Calculated properties

Formula & Space group & System & expt. & Theory & Remark & E$_{vac}$ − E$_{VBM}$ [eV] \\
\hline
Sb4AsTe4Br & - & neutral Te vacancy (site 1 of 4) in a sheet, 20-atom cell & - & HSE06@PBE & doubtful & 5.52 \\
ferroelectric LiNbO$_3$(11-20) & #161 & film thickness 10.4 Å & - & LDA & - & 6.99 \\
cotunnite-type CaH2 & Pnma & (100) surface, 8.9 Å film & - & PBE & - & 5.43 \\
hessite (Ag$_2$Te) & - & (010) surface plane, film thickness 6.6 Å & - & PBEsol & - & 4.84 \\
HfZrO4 & Pmmn & (100) surface, 3.6 Å film & - & PBE & - & 6.24 \\
GeZrO$_4$(010) & #11 & film thickness 3.7 Å & - & PBE & - & 7.64 \\
Al$_8$Te$_4$SeS$_3$ & - & 2D sheet & - & optB86b-vdW & doubtful & 5.23 \\
γ-CuI & F-43m & (110) surface, 10.5 Å film & CuI (F-43m): ionisation energy 6 eV (photoemission threshold) & optB88-vdW & - & 4.89 \\
MgZnS$_2$(11-20) & #160 & film thickness 3.9 Å & - & PBE & - & 6.39 \\
Li2TaNbO6 & R-3 & (11-20) surface, 10.3 Å film & - & vdW-DF-C09 & - & 6.95 \\
LaOF(110) & #216 & film thickness 8.2 Å & - & PBE & - & 4.91 \\
wurtzite ZnSe(11-20) & - & film thickness 6.0 Å & ZnSe (F-43m): ionisation energy 6.7 eV (approximate) & HSE06@PBE & - & 6.58 \\